At the r²SCAN+rVV10 level, a neutral C atom on Si's site in clean Si(001)-2×1, strained by −3.0% in its plane (slab area 2.22 nm² per cell) (remark: its k-points omit Γ, so the gap may be too wide) shows a highest occupied level of the slab (with C in the third atomic layer (between the dimer rows), relative to vacuum) of -5.29 eV, a lowest unoccupied level of the slab (with C in the third atomic layer (between the dimer rows), relative to vacuum) of -4.61 eV, a highest occupied level of the slab (with C in the fourth atomic layer (between the dimer rows), relative to vacuum) of -5.29 eV and a lowest unoccupied level of the slab (with C in the fourth atomic layer (between the dimer rows), relative to vacuum) of -4.62 eV.
According to PBE0-D3(BJ), the gas-phase reaction VCl3(NEt2) → VCl3 + NEt2 has a V-N distance to the leaving ligand in the reactant of 1.782 Å, a total Wiberg-Mayer bond order to the leaving ligand of 1.25, a relaxed force constant of the bond that breaks of 382 N/m, a Bader charge on the leaving ligand in the reactant of -0.18 e and an electronic dissociation energy to unrelaxed fragments of 309 kJ/mol.
According to ωB97X-D3(BJ), gaseous GaF3(NCMe)⁺ (doublet, cation of: (acetonitrile)trifluorogallium) has a zero-point energy of 1.452 eV.
At the PBEsol level, tetragonal (P42/nmc) HfO2 with Y on 3.12% of the cation sites and Nb on 3.12% of the cation sites (stress-free, one quasi-random Hf30YNbO64 cell) (remark: not checked against measurements) shows a mean optical permittivity of 5.21.
According to PBEsol ΔSCF on r²SCAN+rVV10 geometries, a surface Si atom (bonded to 4 Co and 2 Si, and to Zr of the adsorbate; 1.5 Å below the adsorbate-free surface's top heavy atom) beside reacted ZrCl4 (split into Cl3Zr (on Co and Si) and Cl (on Co and Si)) on bare CoSi2(111), ending in a Si-Co-Si trilayer (coverage 0.91 per nm²) (remark: its lab check passed, but had no case like this; other products may be lower) has a core-level Si 2p3/2 binding energy (from the Fermi level, calibrated to one measured line) of 99.52 eV and a core-level Si 2p3/2 binding-energy shift (relative to the substrate's own line) of -0.05 eV.
According to rev-vdW-DF2, Ta(NH$_2$)F$_2$* → Ta(NH$_2$)F* + F* on the N-terminated ε-TaN(10$\bar{1}$1) surface has a Ta-F distance in the transition state (breaking bond) of 3.00 Å, a magnitude of the transition state's imaginary frequency (rigid slab) of 96 cm-1, a net Bader charge on the adsorbate in the transition state of -0.06 e and a zero-point correction to the forward barrier of -0.02 eV.
According to r²SCAN+rVV10, an antipolar Pbca HfO$_2$ (001) slab in vacuum (6 cation layers) (indexed in a 10.0 × 5.2 × 5.0 Å basis, double-sided HF adsorption, 2 per side per 52 Å² cell) (remark: not checked against measurements; sensitive to the arrangement of H; the k-mesh can miss a band edge) has an ionisation energy (mean of both faces) of 8.00 eV, an electron affinity (mean of both faces) of 3.40 eV and a calculated band gap (counting any surface states) of 4.59 eV.
At the ωB97M-V/C-PCM//B3LYP-D4 level, the Si-H cleavage reaction between F⁻(aq) and the Si(GeH$_3$)$_2$F-H cluster model of SiGe (explicit solvation by 3 further H2O, 1 mol dm⁻³ etchant, by an associative mechanism) (remark: this method missed its lab check) shows a Gibbs energy barrier at 25 °C (largest rise from the reactants or any minimum reached first) of 98.3 kJ/mol and a log10 of the Eyring rate per bond in s⁻¹ (25 °C, 1 mol/L of etchant) of -4.4.